Computed values

cubic indium sesquioxide, interstitial F complexed with interstitial H (F_i–H_i), charge +1, spin 1/2, about C1 symmetry, nucleus: F with 3 In at 2.14 to 2.40 Å and 1 O at 2.43 Å, part of the defect, 4.72 Å from the atom with the most spin / DD-PBE0 on HSE06 geometries (remark: the defect's images may have set the spin's place) / ¹⁹F isotropic hfc constant: 13.8 MHz / b(¹⁹F) in A∥ = a + 2b: 47.5 MHz / Voronoi spin population of the atom: 0.021 electrons
the reaction CCN* → CN* + C* on Al-terminated θ-CuAl2(001) / RPBE//rev-vdW-DF2 (remark: not checked against measurements; the surface itself rearranges) / energy of reaction with all species adsorbed separately: 0.88 eV